Simulation summary

## KSr$_{3}$Ir$_{6}$O$_{19}$ (#146)
r²SCAN results
volume: 14 Å³ per atom

## ZnAlAsTe (#160)
HSE06+D3 results
volume: 25 Å³ per atom

## In$_{3}$TeSe$_{3}$ (#148)
r2SCAN+rVV10 results
volume: 30 Å³ per atom

## Cd$_{2}$SnGeN$_{4}$ (#121)
r2SCAN+rVV10 results
volume: 14 Å³ per atom